First-principles data

| compound | symmetry | system | functional | remark | A_iso(⁶⁹Ga) [MHz] | ⁶⁹Ga anisotropic hyperfine parameter b (A∥ = a + 2b) [MHz] |
|---|---|---|---|---|---|---|
| Ga1 N1 | - | substitutional Mg on the Ga site neighboring substitutional As on the N site (MgGa–AsN), charge 0, spin 1/2, about C3v symmetry, nucleus: Ga with 4 N at 1.91 to 1.96 Å, 3.7 Å from the atom with the most spin, mean of 6 alike | hybrid DFT (HSE06) | the isotropic part lacks core polarization | -7.82 | 0.25 |
| beta-Ga2O3 | C2/m, no. 12 | substitutional Li on the Ga site neighboring substitutional Fe on the Ga site (LiGa–FeGa), charge -1, spin 2, on the Ga site with 4 O at a mean 1.84 Å and the Ga site with 6 O at a mean 2.00 Å, about C1 symmetry, nucleus: Ga with 6 O at 1.93 to 2.07 Å, 3.03 Å from the atom with the most spin | hybrid DFT (HSE06) | the isotropic part lacks core polarization | 14.3 | 1.38 |